Calculated properties

Task: estimate the optB88-vdW//rev-vdW-DF2 result for P(CH3)3 adsorbed on Al/Cu-terminated η2-CuAl(001) (axes b < c < a) (remark: the same calculation in rev-vdW-DF2 missed its lab check on binding energies).
Answer: harmonic Gibbs free energy of adsorption at 10 Pa and 200 °C -0.18 eV, harmonic Gibbs free energy of adsorption at 10 Pa and 300 °C 0.06 eV and harmonic Gibbs free energy of adsorption at 10 Pa and 400 °C 0.30 eV

Task: estimate the r²SCAN+rVV10//rev-vdW-DF2 result for SiHBr$_3$ adsorbed on silicon-terminated ZrSi$_2$(021) (lattice axes c < a < b) (remark: the same calculation in rev-vdW-DF2 missed its lab check on binding energies).
Answer: harmonic Gibbs free energy of adsorption at 10 Pa and 200 °C 0.78 eV, harmonic Gibbs free energy of adsorption at 10 Pa and 300 °C 1.03 eV and harmonic Gibbs free energy of adsorption at 10 Pa and 400 °C 1.28 eV

Q: What does rev-vdW-DF2 give for Al(CH$_3$CH(CH$_2$)CH$_3$)3 adsorbed on the Al-terminated RuAl(100) surface (remark: this method missed its lab check on binding energies)?
A: The harmonic Gibbs free energy of adsorption at 10 Pa and 200 °C is -0.18 eV, the harmonic Gibbs free energy of adsorption at 10 Pa and 300 °C is 0.13 eV and the harmonic Gibbs free energy of adsorption at 10 Pa and 400 °C is 0.44 eV.

Task: estimate the RPBE//rev-vdW-DF2 result for CHCCCH adsorbed on the Rh(100) surface (remark: the same calculation in rev-vdW-DF2 missed its lab check on binding energies).
Answer: harmonic Gibbs free energy of adsorption at 10 Pa and 200 °C -2.38 eV, harmonic Gibbs free energy of adsorption at 10 Pa and 300 °C -2.09 eV and harmonic Gibbs free energy of adsorption at 10 Pa and 400 °C -1.81 eV